{"formula": "TiSi₂ (titanium disilicide)", "sg": "No. 70", "case": "pair made of a missing Si atom and C in an interstitial position, a < b < c", "xc": "RPBE", "remark": "not checked against measurements", "formation energy relative to the C_Si substitution [eV]": -0.06, "formation energy relative to the most stable C site in the extreme Ti-rich limit, where a native defect has zero formation energy [eV]": 0.24, "formation energy relative to the most stable C site in the extreme Si-rich limit, where a native defect has zero formation energy [eV]": 2.01, "formation energy relative to the most stable C site, at the midpoint of the chemical potential range [eV]": 1.08}